According to WC, the (11-20) surface of LiFeN in P63mc (8.8 Å film) (remark: doubtful) has a work function Φ of 3.57 eV. According to GGA-PBEsol, the (010) surface of TiNbSi2 in Immm (8.9 Å film) has a work function Φ of 3.88 eV.